First-principles data

| formula | space group | functional | remark | AlAs–AlN mixing energy (F-43m endmembers as reference) [meV atom⁻¹] |
|---|---|---|---|---|
| tetragonal Al8As3N5 | I-4m2 | r²SCAN+rVV10 | doubtful: it includes the strain energy of another functional's geometry | 433.7 |